First-principles data

When the band of the O-H stretch of hydrogen-bonded OH bonded to Si (the highest in wavenumber of 3 such; one mode per cell) at the reacting site before the step O-H* + SiMe3Cl → O-SiMe3* + HCl on amorphous SiO2 surface with 4.1 OH groups per nm² (1.5 nm² cell) is calculated with r2SCAN+rVV10 (remark: such values missed their lab check in r2SCAN+rVV10; one small patch, and a learned potential made the glass), the harmonic vibrational wavenumber ν̃ is 3676 cm⁻¹ and the harmonic band position after H → D exchange is 2680 cm⁻¹.